Computed values

monoclinic intermetallic Fe5Ni3Ir3Ga (space group C2)
functional: PET-OMat-S (machine-learned potential)
bulk modulus B0: 123 GPa

Cs2TeI4 (space group I4/mmm)
functional: r2SCAN meta-GGA
conduction-band effective mass: 0.59 m_e

Sb2CrS6 (space group P-1), Se substituting for S (next to 1 Cr and 2 Sb), 1 in 24
functional: r²SCAN+rVV10
DOS near EF (about ±0.4 eV): 0.307 states/eV per atom
total spin moment per cell: 9.793 Bohr magnetons
largest atomic spin magnetic moment: 2.927 Bohr magnetons

tetragonal IrNiSi (iridium nickel silicide) (space group P4/nmm), neutral V(Ir), 24-atom supercell
functional: MS-B86bl
DOS near EF (about ±0.4 eV): 0.705 states/eV per atom

Mg2ScPd3 (space group P4/mmm)
functional: r2SCAN meta-GGA
unit-cell parameter a: 3.251 angstrom
unit-cell edge length c: 9.373 angstrom

hexagonal BaSi2 (barium silicide) (space group P6/mmm)
functional: DFT-LDA
DOS near EF (about ±0.2 eV): 0.591 states/eV per atom
average Fermi velocity: 5.607 10⁵ m/s

monoclinic MgAg2GeSe4 (space group C2)
functional: r2SCAN meta-GGA
orientationally averaged effective hole mass (harmonic average): 0.382 m_e
median photon energy hν for optical transitions: 4.826 eV

face-centered cubic Au, Zr(Au), 1/27 substitution
functional: DFT (PBEsol)
DOS near EF (about ±0.4 eV): 0.386 states/eV per atom

orthorhombic intermetallic Pt5NiCu6 (space group Immm)
functional: DFT (PBEsol)
unit-cell parameter a: 3.790 angstrom
unit-cell parameter b: 7.192 angstrom
unit-cell edge length c: 11.37 angstrom
mass density: 15.17 g/cm³
average nearest-neighbour interatomic distance: 2.575 angstrom
minimum nearest-neighbour distance: 2.540 angstrom

triclinic Pb7S2Se2Te3 (space group P-1)
functional: DFT (PBEsol)
remark: doubtful: it relaxed to a cell whose proportions differ from the given one's by over 8%
softest optical mode frequency at q = 0 (negative if unstable): 15.28 cm^-1

RuCoPbO6 (space group P312), neutral H interstitial, 27-atom cell
functional: optB86b-vdW
DOS near EF (about ±0.4 eV): 0.521 states/eV per atom
spin polarization P close to the Fermi level: 9.34 %
total spin moment per cell: 3.922 Bohr magnetons
largest atomic spin magnetic moment: 0.848 Bohr magnetons

Ga2TeS (space group P2/m)
functional: rev-vdW-DF2
remark: doubtful: the gap is so narrow that the bands may be inverted
orientationally averaged effective hole mass (harmonic average): 0.154 m_e

orthorhombic CrZrTaC3 (chromium zirconium tantalum carbide) (space group Imm2), B(C) (site 1 of 3), 1/15 substitution
functional: HSE12
DOS near EF (about ±0.4 eV): 0.135 states/eV per atom
spin polarization P close to the Fermi level: 22.26 %
total spin moment per cell: 12.89 Bohr magnetons
largest atomic spin magnetic moment: 2.534 Bohr magnetons

monoclinic In2Se (indium selenide) (space group C2/m), Pb(In) (next to 4 In and 2 Se), 1/16 substitution
functional: HSE06 hybrid DFT
DOS near EF (about ±0.4 eV): 0.197 states/eV per atom

rhombohedral Li2CaAg2As2 (lithium calcium silver arsenide) (space group R-3m), (10-11) surface, 3.7-Å-thick slab
functional: r2SCAN meta-GGA
workfunction: 3.4 eV

hexagonal intermetallic CoPt5 (space group P-62m), (10-10) surface, 8.2-Å-thick slab
functional: PBEsol+DMFT
largest long-lived d-shell local moment in the paramagnetic state: 1.713 Bohr magnetons
largest equal-time local magnetic moment of any d shell: 1.961 Bohr magnetons